DFT results

Ca3SiSe (space group Imma), -2% biaxial strain in the (001) plane by r2SCAN meta-GGA -> longest Si bond length in the first coordination shell 3.023 Å, out-of-plane strain normal to (001) 1.760 %